Simulation summary

Compound & Space group & Case & Functional & Remark & a_iso(²⁷Al) [MHz] & ²⁷Al anisotropic hyperfine constant b (A∥ = a + 2b) [MHz] \\
\hline
α-alumina & #167 & complex formed by aluminum-site yttrium and oxygen-site nitrogen, charge 0, spin 1/2, about C1 symmetry, nucleus: Al with 5 O at 1.83 to 1.99 Å and 1 N at 1.92 Å, 1.92 Å from the atom with the most spin & DFT-HSE06 & the isotropic part lacks core polarization & -25.9 & 1.36 \\